First-principles data

When the thermal ALD cycle Ir(CH2CHCH2)3 / purge / O2 / purge for Ir on Ir(211) (doses: 10 Pa for 2 s then 100 Pa for 10 s, with 5 s purges) is calculated with a mean-field microkinetic model on optB88-vdW//rev-vdW-DF2 (worse than guessing on published processes) (remark: this model missed its lab check; every site acts as a step edge in the model; the precursor already loosens a ligand as it lands; the model has no sink for the precursor's carbon, so any that stays limits growth; no sign that the precursor is stable; near this end, the outcome rests on a by-product's vapour pressure, which is very unsure; near this end, growth that counts as self-limited may still rise with the dose), the ALD window upper limit (scan range 50–400 °C) is 300 °C.

When thermal ALD Ru on Ru(0001), pulse sequence Ru3(CO)12 → O2 → H2 (doses: 10 Pa for 2 s then 100 Pa for 10 s then 100 Pa for 10 s, with 5 s purges) is calculated with a mean-field microkinetic model on optB88-vdW//rev-vdW-DF2 (worse than guessing on published processes) (remark: this model missed its lab check; the model has no sink for the precursor's carbon, so any that stays limits growth; no sign that the precursor is stable), the ALD window upper limit (scan range 50–400 °C) is 75 °C.

When RhCp(CO)2 + N2O thermal ALD of Rh on an Rh(111) substrate (doses: 10 Pa for 2 s then 100 Pa for 10 s, with 5 s purges) is calculated with a mean-field microkinetic model on rev-vdW-DF2 (worse than guessing on published processes) (remark: this model missed its lab check; the model has no sink for the precursor's carbon, so any that stays limits growth; no sign that the precursor is stable; the precursor may go on decomposing, so the real window may end far lower; the film may be impure), the ALD window upper limit (scan range 50–400 °C) is 400 °C.

We ran a mean-field microkinetic model on RPBE//rev-vdW-DF2 (worse than guessing on published processes) on thermal atomic layer deposition of RhSi from [RhCl(CO)2]2 and then SiH4 on the silicon-terminated RhSi(011) surface (MnP structure, b < a < c) (doses: 10 Pa for 2 s then 100 Pa for 10 s, with 5 s purges) (remark: this model missed its lab check; growth from the precursor alone may be false; the model has no sink for the precursor's carbon, so any that stays limits growth; no sign that the precursor is stable; some by-products' volatility is assumed; saturation is unsure, as dense layers rebuild the surface; a dose's limit may be the assumed depth at some temperatures) and found that its ALD window upper limit (scan range 50–400 °C) is 400 °C.

We ran a mean-field microkinetic model on optB88-vdW//rev-vdW-DF2 (worse than guessing on published processes) on the RuF5–purge–SiH3Cl–purge sequence for thermal atomic layer deposition of RuSi on RuSi(110) (CsCl prototype, Ru/Si surface termination) (doses: 10 Pa for 2 s then 100 Pa for 10 s, with 5 s purges) (remark: this model missed its lab check; some by-products' volatility is assumed; saturation is unsure, as dense layers rebuild the surface; a dose's limit may be the assumed depth at some temperatures; near this end, the outcome rests on a by-product's vapour pressure, which is very unsure) and found that its ALD window upper limit (scan range 50–400 °C) is 125 °C.

We ran a mean-field microkinetic model on optB88-vdW//rev-vdW-DF2 (worse than guessing on published processes) on thermal ALD of MoSi2 on Si-terminated hexagonal MoSi2(10-11) from MoF6, then SiH4, then H2 (doses: 10 Pa for 2 s then 100 Pa for 10 s then 100 Pa for 10 s, with 5 s purges) (remark: this model missed its lab check; some by-products' volatility is assumed; saturation is unsure, as dense layers rebuild the surface; a dose's limit may be the assumed depth at some temperatures) and found that its ALD window upper limit (scan range 50–400 °C) is 400 °C.

We ran a mean-field microkinetic model on rev-vdW-DF2 (worse than guessing on published processes) on ABC-type thermal ALD of CoAl on Al/Co-terminated CoAl(110) (A = Co(Me-amd)2, B = AlI3, C = H2) (doses: 10 Pa for 2 s then 100 Pa for 10 s then 100 Pa for 10 s, with 5 s purges, Me-amd: N,N'-dimethylacetamidinate) (remark: this model missed its lab check; the model has no sink for the precursor's carbon, so any that stays limits growth; no sign that the precursor is stable; the precursor may go on decomposing, so the real window may end far lower; the film may be impure; by-products leave only because the model's crowding weakens their binding) and found that its ALD window upper limit (scan range 50–400 °C) is 400 °C.

When Mo thermal ALD on Mo(321) (precursor: Mo(allyl)Cp(CO)2, reactant: H2O) (doses: 10 Pa for 2 s then 100 Pa for 10 s, with 5 s purges) is calculated with a mean-field microkinetic model on RPBE//rev-vdW-DF2 (worse than guessing on published processes) (remark: this model missed its lab check; every site acts as a step edge in the model; the precursor already loosens a ligand as it lands; the model has no sink for the precursor's carbon, so any that stays limits growth; no sign that the precursor is stable; saturation is unsure, as dense layers rebuild the surface), the ALD window upper limit (scan range 50–400 °C) is 400 °C.